Task: estimate the rev-vdW-DF2 result for the dissociation of adsorbed cyclo[CH(SiH2)CHCHCHCH] into adsorbed Cp and SiH2 on the Si-terminated HfSi(210) surface (lattice parameters b < c < a) (remark: not checked against measurements).
Answer: reaction energy for separately adsorbed reactants and products -0.73 eV

Task: estimate the RPBE//r2SCAN+rVV10 result for the ligand transfer F* + Si(CH3)4 → CH3* + SiF(CH3)3, which hands CH3 to a top Ga atom (originally bonded to 5 F) on amorphous GaF3 model (1.39 nm² cell) (remark: not checked against measurements; one site of one small amorphous model; the product has a lower form).
Answer: energy of the separated products relative to the separated reactants 0.31 eV and energy change on desorption of the gaseous product -0.04 eV